the transition state for diffusion of H into the Si-terminated C49-TiSi2(021) surface, axes a < c < b, the most weakly bound atom of an adsorbed layer of 9.8 H atoms/nm² (8 per cell), with the others left on the surface, between its most stable site on the surface and that up to 2.37 Å deep
functional: rev-vdW-DF2
remark: the real surface would probably be partly covered by its own adatoms
largest displacement of a host atom (in the cell, from all its H atoms together): 0.39 Å
strain energy of the host lattice (in the cell, from all its H atoms together): 1.31 eV

subsurface interstitial F under the Si/Ti-terminated TiSi(210) surface, axes b < c < a, the most weakly bound atom of an adsorbed layer of 5.1 F atoms/nm² (5 per cell), with the others left on the surface, most stable site 2.15 to 4.3 Å deep
functional: rev-vdW-DF2
largest displacement of a host atom (in the cell, from all its F atoms together): 0.86 Å
strain energy of the host lattice (in the cell, from all its F atoms together): 3.75 eV

F adatom on the mixed Co/Si-terminated CoSi2(110) surface, weakest-bound F at 4.9 atoms/nm² (4/cell), most stable site, others still adsorbed
functional: rev-vdW-DF2
largest displacement of a host atom (in the cell, from all its F atoms together): 0.18 Å
strain energy of the host lattice (in the cell, from all its F atoms together): 0.59 eV

interstitial hydrogen impurity just beneath the (111) face of palladium, 9 H* per cell, areal density 15.1 nm⁻², weakest-binding one moved to its minimum-energy site in the first 2.15 Å under the surface, other H* staying adsorbed
functional: rev-vdW-DF2
largest displacement of a host atom (in the cell, from all its H atoms together): 0.10 Å
strain energy of the host lattice (in the cell, from all its H atoms together): 0.12 eV

transition state for N penetration into the Mo(100) surface, 1.3 N/nm², most stable subsurface site at depth ≤ 2.15 Å ↔ most stable site at depth 2.15–4.3 Å
functional: rev-vdW-DF2
largest displacement of a host atom: 0.36 Å
strain energy of the host lattice: 1.22 eV

hydrogen interstitial in the subsurface region of NiAl(100) (Al-terminated), H coverage of 1.5 atoms/nm², most favorable site 2.15 to 4.3 Å beneath the surface
functional: rev-vdW-DF2
largest displacement of a host atom: 0.28 Å
strain energy of the host lattice: 0.15 eV